First-principles data

La4AgAu3Si4 in Imm2 | PET-OMAD-S (machine-learned potential) (remark: doubtful: the cell and its end members may not have kept one structure) | mixing energy relative to LaAuSi and LaAgSi in the P63/mmc structure: 2.804 meV/atom
AuAgLa$_2$Si$_2$ in C2/m, no. 12 | GGA-PBEsol (remark: doubtful: the cell and its end members may not have kept one structure) | mixing energy relative to LaAuSi and LaAgSi in the P63/mmc structure: 2.319 meV/atom